Calculated properties

ZnV2O4 (space group I41/amd), P substituting for Zn, 1 in 4 by hybrid DFT (HSE06) (remark: not the ground state) => density of states within about 0.4 eV of the Fermi energy 0.005 states/eV per atom, M_tot per cell 17 Bohr magnetons, highest spin magnetic moment among all atomic sites 2.123 Bohr magnetons
MgSc4PdCu2 (space group R-3m) by optPBE-vdW (remark: doubtful: it includes the strain energy of another functional's geometry) => E_f -0.37 eV/atom
AlRu2W (space group Fm-3m, cubic) by DFT (PBEsol) => frequency of the lowest Γ-point optical mode (negative values denote imaginary frequencies) 146.7 1/cm
ZnAg2Cl4 (space group I-4, tetragonal), Se(Cl), doped with 12.5% selenium by TASK => M_tot per cell 0.996 Bohr magnetons
InPd3Ag3Sb (space group Imm2, orthorhombic) by optB86b-vdW (remark: doubtful: it includes the strain energy of another functional's geometry) => E_f -0.19 eV/atom
PtScRa2O6 (space group Fm-3m, cubic), Cl(O), 1 of 24 replaced by DFT (PBEsol) => density of states within about 0.4 eV of the Fermi energy 0.498 states/eV per atom
InCuTiMg(110) surface (space group P4mm, tetragonal), 10.7 Å thick layer by DFT (PBEsol) => surface energy 1.24 J/m^2
GaTi3 (space group Pm-3n, cubic), neutral Ti(Ga), 32-atom cell, Ti-rich growth conditions by hybrid DFT (HSE06) (remark: doubtful: it includes the strain energy of another functional's geometry) => formation energy E_f 0.59 eV